With TASK, we obtain for a nanosheet of SnPO3F (P21/c, no. 14) (N = 2 layers) a conduction band minimum below the vacuum level of 1.42 eV.

With HSE06, we obtain for the (010) face of WHfMn2O8 (Cmmm, no. 65) (3.5 Å thick) (remark: not the ground state) a conduction band minimum below the vacuum level of 5.37 eV.

Calculations on the (010) face of HgCdMgS3 (Imm2, no. 44) (8.2 Å thick) with PBEsol yield a conduction band minimum below the vacuum level of 4.37 eV.

Calculations on the (100) face of matlockite-type GdOCl (7.8 Å thick) with HSE03 yield a conduction band minimum below the vacuum level of 1.38 eV.

Calculations on the (11-20) face of ordered In0.8Ga0.2As0.2Sb0.8 (R3m, no. 160) (9.0 Å thick) with r2SCAN yield a conduction band minimum below the vacuum level of 3.86 eV.

With WC, we obtain for the (010) face of ordered Mg0.2Cd0.2Zn0.6Te (Cm, no. 8) (6.6 Å thick) a conduction band minimum below the vacuum level of 3.41 eV.

Calculations on the (100) face of ordered Cd0.2Hg0.8S0.4Se0.6 (Imm2, no. 44) (6.4 Å thick) with BEEF-vdW yield a conduction band minimum below the vacuum level of 4.85 eV.

Calculations on the (11-20) face of YSiO (R-3m, no. 166) (3.8 Å thick) with rev-vdW-DF2 yield a conduction band minimum below the vacuum level of 3.47 eV.